Computed values

With PBEsol (partly with r2SCAN force constants) + T-matrix and Boltzmann transport, we obtain for a vacancy on Ga's site in β-Ga2O3 (space group C2/m) (tetrahedral Ga site, charge -3, no free-carrier scattering, 1e20 defects/cm³) (remark: the same calculation in r2SCAN missed its lab check on dopants that give free carriers; the defect's scattering is probably a little low; the change in the bonds probably reaches beyond the atoms calculated; a lower structure may have been missed; this charge state may not be the stable one) a mean phonon relaxation rate due to defect scattering at 1.5 THz of 8.3 ns⁻¹, a mean phonon relaxation rate due to defect scattering at 2 THz of 31 ns⁻¹, a mean phonon relaxation rate due to defect scattering at 3 THz of 130 ns⁻¹, a mean phonon relaxation rate due to defect scattering at 4 THz of 140 ns⁻¹ and a mean phonon relaxation rate due to defect scattering at 6 THz of 130 ns⁻¹. With PBEsol (partly with r2SCAN force constants) + T-matrix and Boltzmann transport, we obtain for interstitial Li in 3C-SiC (space group F-43m) (charge +1, no free-carrier scattering, 1e20 defects/cm³) (remark: the same calculation in r2SCAN missed its lab check on dopants that give free carriers; the defect's scattering is probably a little low) a mean phonon relaxation rate due to defect scattering at 2 THz of 0.048 ns⁻¹, a mean phonon relaxation rate due to defect scattering at 3 THz of 0.27 ns⁻¹, a mean phonon relaxation rate due to defect scattering at 4 THz of 0.93 ns⁻¹, a mean phonon relaxation rate due to defect scattering at 6 THz of 5.0 ns⁻¹, a mean phonon relaxation rate due to defect scattering at 8 THz of 27 ns⁻¹ and a mean phonon relaxation rate due to defect scattering at 12 THz of 55 ns⁻¹. With PBEsol (partly with r2SCAN force constants) + T-matrix and Boltzmann transport, we obtain for an interstitial Al atom (Al_{i}) in zinc-blende gallium arsenide (space group F-43m) (charge +1, no free-carrier scattering, 1e20 defects/cm³) (remark: the same calculation in r2SCAN missed its lab check on dopants that give free carriers; the defect's scattering is probably a little low) a mean phonon relaxation rate due to defect scattering at 0.5 THz of 0.051 ns⁻¹, a mean phonon relaxation rate due to defect scattering at 1 THz of 1.3 ns⁻¹, a mean phonon relaxation rate due to defect scattering at 1.5 THz of 44 ns⁻¹, a mean phonon relaxation rate due to defect scattering at 2 THz of 67 ns⁻¹, a mean phonon relaxation rate due to defect scattering at 3 THz of 54 ns⁻¹ and a mean phonon relaxation rate due to defect scattering at 4 THz of 55 ns⁻¹. Calculations on Cd on the Al site (Cd_{Al}) in 2H-aluminum nitride (charge -1, no free-carrier scattering, 1e20 defects/cm³) with PBEsol (partly with r2SCAN force constants) + T-matrix and Boltzmann transport (remark: the same calculation in r2SCAN missed its lab check on dopants that give free carriers; the defect's scattering is probably a little low; from a small supercell, whose images affect the defect strongly) yield a mean phonon relaxation rate due to defect scattering at 2 THz of 4.3 ns⁻¹, a mean phonon relaxation rate due to defect scattering at 3 THz of 290 ns⁻¹, a mean phonon relaxation rate due to defect scattering at 4 THz of 170 ns⁻¹, a mean phonon relaxation rate due to defect scattering at 6 THz of 59 ns⁻¹, a mean phonon relaxation rate due to defect scattering at 8 THz of 92 ns⁻¹ and a mean phonon relaxation rate due to defect scattering at 12 THz of 93 ns⁻¹. Calculations on P on the Al site (P_{Al}) in corundum (alumina) (charge -2, P relaxed off the site, no free-carrier scattering, 1e20 defects/cm³) with r2SCAN + T-matrix and Boltzmann transport (remark: this method missed its lab check on dopants that give free carriers; the defect's scattering is probably a little low) yield a mean phonon relaxation rate due to defect scattering at 2 THz of 2.4 ns⁻¹, a mean phonon relaxation rate due to defect scattering at 3 THz of 15 ns⁻¹, a mean phonon relaxation rate due to defect scattering at 4 THz of 78 ns⁻¹, a mean phonon relaxation rate due to defect scattering at 6 THz of 300 ns⁻¹, a mean phonon relaxation rate due to defect scattering at 8 THz of 260 ns⁻¹ and a mean phonon relaxation rate due to defect scattering at 12 THz of 240 ns⁻¹. With r2SCAN + T-matrix and Boltzmann transport, we obtain for Ru on the B site (Ru_{B}) in cubic boron arsenide (charge +1, no free-carrier scattering, 1e20 defects/cm³) (remark: this method missed its lab check on dopants that give free carriers) a mean phonon relaxation rate due to defect scattering at 1.5 THz of 0.64 ns⁻¹, a mean phonon relaxation rate due to defect scattering at 2 THz of 3.1 ns⁻¹, a mean phonon relaxation rate due to defect scattering at 3 THz of 210 ns⁻¹, a mean phonon relaxation rate due to defect scattering at 4 THz of 64 ns⁻¹, a mean phonon relaxation rate due to defect scattering at 6 THz of 58 ns⁻¹ and a mean phonon relaxation rate due to defect scattering at 8 THz of 31 ns⁻¹. Calculations on an interstitial Cu atom (Cu_{i}) in cubic boron nitride (charge +1, no free-carrier scattering, 1e20 defects/cm³) with HSE06 (partly with r2SCAN force constants) + T-matrix and Boltzmann transport (remark: the same calculation in r2SCAN missed its lab check on dopants that give free carriers; the defect's scattering is probably a little low; from a small supercell, whose images affect the defect strongly) yield a mean phonon relaxation rate due to defect scattering at 3 THz of 33 ns⁻¹, a mean phonon relaxation rate due to defect scattering at 4 THz of 1200 ns⁻¹, a mean phonon relaxation rate due to defect scattering at 6 THz of 63 ns⁻¹, a mean phonon relaxation rate due to defect scattering at 8 THz of 56 ns⁻¹, a mean phonon relaxation rate due to defect scattering at 12 THz of 130 ns⁻¹ and a mean phonon relaxation rate due to defect scattering at 16 THz of 180 ns⁻¹.